First-principles data

- MgIn (space group No. 12): TPSS (remark: doubtful) mean Fermi velocity 10.98 10⁵ m/s
- L12 VPd3, ε_[001] = +3%, uniaxial: WC (remark: doubtful) mean Fermi velocity 2.085 10⁵ m/s
- BaSrRhGe (space group No. 160), -3% equibiaxial strain in (0001), other strain components zero: r2SCAN (remark: doubtful) mean Fermi velocity 2.666 10⁵ m/s
- CaZn (space group No. 63), +2.4% shear deformation between [100] and [010]: r2SCAN (remark: doubtful) mean Fermi velocity 4.943 10⁵ m/s
- ZrTlAl2 (space group No. 123): HSEsol+SOC (remark: doubtful) mean Fermi velocity 6.194 10⁵ m/s
- CaZn2Ga (space group R-3m): optB86b-vdW (remark: doubtful) mean Fermi velocity 6.904 10⁵ m/s
- TiMoRu2 (space group No. 123), (100) biaxial strain, ε = +1.6%: LDA mean Fermi velocity 4.177 10⁵ m/s
- HfZrN2 (space group No. 187), initial space group P3m1: optB88-vdW (remark: doubtful) mean Fermi velocity 4.584 10⁵ m/s
- In2NAs (space group No. 160), at the lattice parameters of In2NSb: vdW-DF-cx (remark: doubtful) mean Fermi velocity 3.761 10⁵ m/s
- ZnBi2 (space group P-3m1): mBEEF mean Fermi velocity 7.904 10⁵ m/s
- Sr2CoGe (space group No. 160), +2% [0001] uniaxial strain, lateral dimensions fixed: HSE06 (remark: doubtful) mean Fermi velocity 3.736 10⁵ m/s
- Cu3Au-type PtCu3, ε_[110] = +1.5%, uniaxial: r2SCAN (remark: doubtful) mean Fermi velocity 5.620 10⁵ m/s
- Ru2CuAl (space group P2/m): PBEsol (remark: doubtful) mean Fermi velocity 2.889 10⁵ m/s
- Pd2MnGa (space group Fm-3m), at 20 GPa: optB86b-vdW mean Fermi velocity 6.072 10⁵ m/s, largest spin moment on one atom 3.589 μB
- L12 Ni3Sn (space group No. 221), +1% equibiaxial strain in (001), other strain components zero: OFR2 mean Fermi velocity 1.441 10⁵ m/s, energy relative to the unstrained cell 2.929 meV/atom, mean in-plane stress, positive in tension 4.018 GPa
- W3Al (space group No. 123): LDA (remark: doubtful) mean Fermi velocity 3.630 10⁵ m/s
- L12 Pt3Ag (space group Pm-3m): HSE06 mean Fermi velocity 6.728 10⁵ m/s
- L12 TiRh3, (110) biaxial strain, ε = +3.6%: MVS mean Fermi velocity 3.675 10⁵ m/s
- ZnNiN (space group P4/mmm), on the lattice of MgNiN: r2SCAN mean Fermi velocity 3.850 10⁵ m/s, spin polarisation near the Fermi level -44.85 %, largest spin moment on one atom 0.633 μB
- RbPrSe2 (space group No. 166), at 0.5 GPa: mBEEF mean Fermi velocity 0.472 10⁵ m/s, spin polarisation near the Fermi level 100 %, largest spin moment on one atom 1.952 μB
- Cu3Ag (space group No. 139), at the lattice parameters of Cu3In: HSE06 (remark: doubtful) mean Fermi velocity 12.97 10⁵ m/s
- Sr3Tl (space group No. 123): TM mean Fermi velocity 3.344 10⁵ m/s
- hcp Co (space group P63/mmc), -2.4% uniaxial strain along [1-100]: TM (remark: doubtful) mean Fermi velocity 3.462 10⁵ m/s
- α-Ti, +6.75% shear deformation between [0001] and [11-20]: PBEsol mean Fermi velocity 2.627 10⁵ m/s, energy relative to the unstrained cell 10.00 meV/atom, shear stress 2.694 GPa